Within PBEsol ΔSCF on r²SCAN+rVV10 geometries, a surface Zr atom (bonded to 6 O, and to Cl of the adsorbate; 1.2 Å below the adsorbate-free surface's top heavy atom; one of 4 alike) beside the adsorbed product of the step HfCl4 → HfCl3* + Cl* on clean m-ZrO$_{2}$($\bar{1}$11) (θ = 0.75 nm⁻²) (remark: its lab check passed, but had no case like this; the product may have lower forms; less sure for a transition metal in a compound) is found to have a Zr 3d5/2 CLS relative to the substrate component of 0.13 eV.